Simulation summary

According to r2SCAN meta-GGA, trigonal TlGeAsO<sub>6</sub> (space group P312) has an average partial charge on thallium by Bader partitioning of 1.80 e, an average partial charge on germanium by Bader partitioning of 2.56 e, an average partial charge on arsenic by Bader partitioning of 2.89 e and an average partial charge on oxygen by Bader partitioning of -1.21 e.

According to r2SCAN meta-GGA, Ac2Fe2Ge2C (space group C2/m) has an average partial charge on actinium by Bader partitioning of 1.70 e, an average partial charge on iron by Bader partitioning of 0.19 e, an average partial charge on germanium by Bader partitioning of -1.12 e and an average partial charge on carbon by Bader partitioning of -1.54 e.

According to r2SCAN meta-GGA, γ-Li<sub>3</sub>PS<sub>4</sub> has an average partial charge on lithium by Bader partitioning of 0.89 e, an average partial charge on phosphorus by Bader partitioning of 1.63 e and an average partial charge on sulfur by Bader partitioning of -1.07 e.

At the r2SCAN meta-GGA level, monoclinic LiSbSeS (space group Cc) shows an average partial charge on lithium by Bader partitioning of 0.91 e, an average partial charge on antimony by Bader partitioning of 1.06 e, an average partial charge on selenium by Bader partitioning of -0.84 e and an average partial charge on sulfur by Bader partitioning of -1.14 e.